Sn$_{7}$Te$_{10}$ (#166) by r²SCAN+rVV10 => reflectance (450 nm) 52 %, reflectance (550 nm) 47 %, reflectance (633 nm) 44 %, reflectance (650 nm) 45 %
Rh5Ga2As (Pbam) by DFT-r2SCAN => reflectance (450 nm) 55 %, reflectance (550 nm) 61 %, reflectance (633 nm) 59 %, reflectance (650 nm) 59 %
Sr$_{3}$CaRh (#46) by DFT-r2SCAN => reflectance (450 nm) 49 %, reflectance (550 nm) 47 %, reflectance (633 nm) 53 %, reflectance (650 nm) 54 %
Fe$_{2}$RuZnN (#123) by DFT-r2SCAN => reflectance (450 nm) 51 %, reflectance (550 nm) 51 %, reflectance (633 nm) 55 %, reflectance (650 nm) 56 %
HfTi (Cmcm) by DFT-r2SCAN => reflectance (450 nm) 55 %, reflectance (550 nm) 58 %, reflectance (633 nm) 61 %, reflectance (650 nm) 61 %
Y$_{2}$Rh$_{2}$ZnAl (#72) by DFT-r2SCAN => reflectance (450 nm) 54 %, reflectance (550 nm) 53 %, reflectance (633 nm) 60 %, reflectance (650 nm) 62 %
NdCuSi (#194) by DFT-r2SCAN => reflectance (450 nm) 30 %, reflectance (550 nm) 33 %, reflectance (633 nm) 47 %, reflectance (650 nm) 51 %
Ta5Mn (C2/m) by DFT-r2SCAN => reflectance (450 nm) 55 %, reflectance (550 nm) 56 %, reflectance (633 nm) 57 %, reflectance (650 nm) 57 %